A C atom (in C2H7NSi; bonded to 3 H and N; one of 2 alike) of the adsorbed product of the step O-SiH(NMe2)2* + H → O-SiH(NMe2)* + HNMe2 (earlier: SiH(NMe2)3 binds at O-H and loses NMe2 as HNMe2) on (101) surface of α-cristobalite SiO2 with a single-silanol density of 4.9 nm⁻² (surface coverage 0.61 nm⁻²) was studied in HSE06 ΔSCF on r²SCAN+rVV10 geometries (remark: not checked against measurements; the product may have lower forms), where its core-level C 1s binding-energy shift (relative to C bonded to 3 H and N in gaseous SiH(NMe2)3) equals 0.24 eV. A C atom (bonded to 3 H and Si; one of 3 alike) of intact adsorbed SiHMe3 on clean m-HfO2(001) (surface coverage 0.95 nm⁻²) was studied in HSE06 ΔSCF on r²SCAN+rVV10 geometries (remark: not checked against measurements; the surface is metastable, as it has a lower form; at best metastable, as a reacted form is lower), where its core-level C 1s binding-energy shift (relative to C bonded to 3 H and Si in gaseous SiHMe3) equals 0.02 eV.